DFT results

r2SCAN + spin-orbit coupling predicts that orthorhombic Na2ScSbS4 (space group Imma) has a spin-orbit-induced spin splitting in the valence band of 0.00 meV, a spin-splitting parameter α of the valence band of 0.00 eV Å, a spin-orbit-induced spin splitting in the conduction band of 0.00 meV and a spin-splitting strength α in the conduction band of 0.00 eV Å.

r2SCAN+U gives Sr2MnNbO6 (space group C2/c) a Mn quadrupolar coupling magnitude of 32.1 MHz, a max. NQR freq. (Mn) of 9.45 MHz, a principal component of the electric field gradient at the niobium site of 1.87 ×10²¹ V/m², an asymmetry parameter η of the Nb EFG tensor of 0.94, a Nb quadrupolar coupling magnitude of 14.5 MHz and a max. NQR freq. (Nb) of 2.23 MHz.

r2SCAN gives tetragonal RhPdAl (space group I4mm) a bare intraband plasma frequency ħω_p of 6.10 eV, a minimum Drude plasma frequency over polarization directions of 5.65 eV, a lowest plasmon energy of 17.76 eV, a Q_LSP (−ε′/ε″) at 633 nm of 0.42, a percentage of solar radiation absorbed by an opaque slab of 35 % and a visible light transmission (VLT) through a 10 nm film of 28 %.

r2SCAN+rVV10 predicts that triclinic C14H18N2O (space group P-1) has a NN H–N separation of 1.04 angstrom, a NN C–H separation of 1.08 angstrom, a NN C–O separation of 1.24 angstrom, a NN C–N separation of 1.29 angstrom and a d_NN(C–C) of 1.38 angstrom.

r2SCAN+rVV10 gives ZnInAlTe2Se2 (space group C2) a hole effective mass along the a axis of 0.16 mₑ, a m_h* along b of 1.5 mₑ and an effective mass of holes along c* of 9.8 mₑ.

r2SCAN predicts that tetragonal Sc20O19 (space group I4/m) has a formation energy per atom of -3.05 eV atom⁻¹.

r2SCAN+rVV10 predicts that tetragonal ZnGaSb2 (space group I-42d) has an average net Bader charge per Zn atom of 0.25 e, an average net Bader charge per Ga atom of 0.31 e and an average net Bader charge per Sb atom of -0.28 e.

r2SCAN predicts that Y8GaAs3Se4 (space group R-3m) has an average net Bader charge per Y atom of 1.76 e, an average net Bader charge per Ga atom of -2.15 e, an average net Bader charge per As atom of -1.94 e and an average net Bader charge per Se atom of -1.52 e.